First-principles data

compound; space group; functional; lattice thermal conductivity along the a axis at 300 K from the Boltzmann transport equation with r2SCAN [W/(m K)]; b-axis lattice thermal conductivity at 300 K from the Boltzmann transport equation with r2SCAN [W/(m K)]; phonon thermal conductivity along the c axis at 300 K from r2SCAN Boltzmann transport calculations [W/(m K)]; phonon mean free path at 50% cumulative lattice thermal conductivity at 300 K (BTE, r2SCAN) [nm]; average lattice thermal conductivity κ_L at 300 K without isotope scattering (Boltzmann transport equation, r2SCAN) [W/(m K)]; 4-phonon to total scattering rate ratio for heat-carrying modes (phonon BTE, r2SCAN, 300 K) [%]
YZnAsO; #129; r2SCAN+rVV10; 7.03; 7.03; 3.44; 16.1; 5.87; 6.9